1. W substituting for Si at the (112)[1-10] symmetric tilt grain boundary in C11b MoSi2, 1.22 solute atoms per nm²: DFT (PBEsol) (remark: not checked against measurements) segregation energy from the same sort of site in bulk MoSi2 (negative if bound) (most stable site) -2.52 eV